a-InGaZnO4, O atom (bonded to 2 Ga; to 3 Ga without the defect; 1.71 Å from the defect) at interstitial H (charge -1; as a hydroxyl; nearest metals Zn at 2.3 Å, Ga at 2.3 Å, Ga at 2.5 Å, Ga at 2.6 Å and Zn at 2.9 Å) / DFT-r2SCAN (remark: such values missed their lab check; a learned potential made the glass; it may ionize in a larger cell; metals trap two of the electrons, and in HSE06 such forms are almost never as stable as charge +1) / NQCC C_Q for ¹⁷O: -4.53 MHz / asymmetry parameter of the nuclear quadrupole interaction: 0.88
HF-exposed β-Si3N4(0001) with 6.0 NH2/nm² and 6.0 NH/nm², after 2.7 HF/nm² had adsorbed, periodic surface cell, 1.50 nm² in area / r2SCAN+rVV10 / shift of the vacuum level from the unmodified surface, relative to the potential deep in the slab: 0.51 eV
HfO2:Sr (Pca2₁, 3.12% cation-site substitution, 1.56% of O sites vacant for charge balance), (001) film, -1% biaxial strain, Hf31SrO63 SQS cell, homogeneous polarization switching via the tetragonal phase / r2SCAN+rVV10 (remark: the tetragonal structure is distorted) / cell volume per cation at the saddle point: 32.97 Å^3 / calculated band gap E_g (at the transition state): 4.77 eV
S at the Σ5 (210)[001] symmetric tilt grain boundary in fcc Ir, 1.21 solute atoms per nm² / DFT-r2SCAN (remark: this method missed its lab check) / E_seg at the most stable site (reference: most stable site in bulk Ir, negative = bound): -2.00 eV
AlCl3 on 1 ML CH3-capped Si(111) (one CH3 atop each top Si), intact molecule, surface coverage 0.87 nm^-2 / r2SCAN+rVV10 / min. d(Al–C), adsorbate Al to surface C: 2.44 angstrom / largest adsorption-induced change in Al-Cl bond length: 0.028 angstrom
a-InGaZnO (In:Ga:Zn = 2:1:1), O atom (neighbours Ga at 1.92 Å (which has 5 O), In at 2.02 Å (5 O), In at 2.03 Å (6 O); 3.75 Å from the defect) at an O vacancy (charge 0; the missing O was bonded to 2 In, 1 Ga and 1 Zn; nearest metals Zn at 1.4 Å, In at 2.3 Å, In at 2.4 Å, Ga at 2.4 Å and Zn at 3.5 Å), 1 eV smearing, energy calibration from the experimental ZnO peak position / r2SCAN with half a core hole (remark: such values missed their lab check; a learned potential made the glass; it may ionize in a larger cell) / O K-edge XANES onset energy at σ = 0.25 Mb: 531.72 eV / center of mass of the O K-edge XAS spectrum between 528 and 548 eV: 539.29 eV / position of the 1st of 4 absorption peaks at the O K edge: 534.4 eV / O K-edge absorption peak energy (2nd of 4 peaks): 540.5 eV / photon energy at the 3rd of 4 O K-edge absorption maxima: 544.4 eV / 4th peak energy in O K-XANES (of 4 peaks): 547.0 eV
clean Mo(110) surface, reaction triazole → C2H2N3* + H* (by C-H scission; triazole = 1,2,4-triazole), surface cell area 1.12 nm², p = 10 Pa / transition-state theory on optB88-vdW//r2SCAN+rVV10 (remark: r2SCAN+rVV10 missed its lab check on sticking probabilities; with estimated vibrations) / lg(r_net / s⁻¹) per site, competing pathways excluded, T = 150 °C: 4.3 / lg(r_net / s⁻¹) per site, competing pathways excluded, T = 250 °C: 4.4 / lg(r_net / s⁻¹) per site, competing pathways excluded, T = 350 °C: 4.4 / lg(r_net / s⁻¹) per site, competing pathways excluded, T = 450 °C: 4.4
gas-phase reaction Se(NiPr2)2 → SeH(NiPr2) + iPrN=CMe2 / PBE0-D3(BJ) / transition-state imaginary wavenumber (magnitude): 263 cm⁻¹ / R_TS(C-H) for bond breaking: 1.302 angstrom / R_TS(Se-N) for bond breaking: 2.471 angstrom / interatomic distance between selenium and hydrogen in the transition state, for the bond that forms: 1.783 angstrom